First-principles data

Compound & Space group & Case & measured & Method & Result \\
\hline
γ-Si3N4 & Fd-3m & - & - & GGA-PBEsol & energy relative to the P63/m structure 78.20 meV/atom \\
MgCoO2 & P3m1 & - & - & rigid-ion Morse (force field) & lowest optical phonon at the zone centre (negative if imaginary) 59.99 cm⁻¹ \\
BaSrZr2O6 & P4/mmm & +2% biaxial strain in the (001) plane & - & GGA-PBEsol & lattice constant a 4.245 Å; lattice constant c 8.248 Å; density 5.623 g/cm³; mean distance to the nearest neighbour 2.261 Å; shortest distance from Sr to its first shell of neighbours 2.923 Å; longest distance from Sr to its first shell of neighbours 3.002 Å \\
cubic BAl$_{3}$N$_{4}$ & P-43m, no. 215 & - & - & GGA-PBEsol & volume 9.3 Å³ per atom \\
rhombohedral ordered AlP$_{0.5}$As$_{0.5}$ & R3m, no. 160 & - & - & r2SCAN+D4 & lowest optical phonon at the zone centre (negative if imaginary) 95.68 cm⁻¹ \\
monoclinic GaAl$_{2}$B$_{3}$N$_{6}$ & Cm, no. 8 & uniaxial strain ∥ [100]: +3% & - & SevenNet-0+D3(BJ) (machine-learned potential) & energy relative to the unstrained cell 7.618 meV/atom; uniaxial stress, positive in tension 9.324 GPa \\
cubic barium titanate & - & Pmmm initial structure & density 6.017 g/cm³ (cubic, above 393 K), a = 3.98 Å (E2_1 (perovskite type)) & r²SCAN & density 6.077 g/cm³; mean distance to the nearest neighbour 2.163 Å; lattice constant a 3.994 Å; shortest distance from Ti to another atom 1.997 Å \\
orthorhombic AuCu$_{2}$Sn & Amm2, no. 38 & biaxial ε$_{∥}$ = +0.5%, (001) plane & - & PET-OMat-S (machine-learned potential) & energy relative to the unstrained cell 0.181 meV/atom; mean in-plane stress, positive in tension 0.338 GPa \\
monoclinic Mg$_{2}$CdZnS$_{4}$ & Pm, no. 6 & - & - & GGA-PBE & lowest optical phonon at the zone centre (negative if imaginary) 55.90 cm⁻¹; mean electronic relative permittivity 4.905 \\
cinnabar-type mercury telluride & - & - & - & r²SCAN & energy relative to the P3221 structure -0.10 meV/atom \\
Pt2Bi & P4/nmm & -0.5% biaxial strain in the (100) plane & - & GGA-PBE & density of states within about 0.2 eV of the Fermi level 0.498 states/eV per atom; energy relative to the unstrained cell 0.126 meV/atom; mean in-plane stress, positive in tension -0.234 GPa \\
hexagonal MoReTe$_{4}$ & P-6m2, no. 187 & - & - & rev-vdW-DF2 & formation energy 0.00 eV per atom \\